{"compound": "LuRu2Si2 (001)", "space_group": "#139", "method": "r2SCAN", "work function Φ [eV]": 2.7}
{"compound": "LaTiClF6", "space_group": "#11", "method": "derived from HSE06, and from the study of self-trapping (r2SCAN, with the carrier's self-interaction removed), with any spin-orbit correction", "theoretical energy gap, corrected for any spin-orbit coupling, minus the depth of the self-trapped electron state below the CBM [eV]": 1.80}
{"compound": "Ag5AuAl4Si4O18", "space_group": "#141", "method": "r2SCAN", "net spin moment [μ_B/atom]": 0.0}
{"compound": "DyPdIn", "space_group": "#189", "method": "r2SCAN", "modulus of rigidity [GPa]": 27, "elastic modulus (E) [GPa]": 73}
{"compound": "Cs2SmYS4", "space_group": "Pmma", "method": "r2SCAN", "crystal density [g/cc]": 4.42}
{"compound": "CuSc3SiS7", "space_group": "#173", "method": "r2SCAN", "crystal density [g/cc]": 3.41, "formation energy with respect to competing phases [meV/atom]": 88, "cohesive energy (E_coh) [eV/atom]": 4.95}
{"compound": "Pd4Pt3In", "space_group": "#12", "method": "r2SCAN", "formation energy per atom [eV/atom]": -0.2}
{"compound": "In6W2TeO18", "space_group": "P321", "method": "r2SCAN", "theoretical bandgap [eV]": 3.0}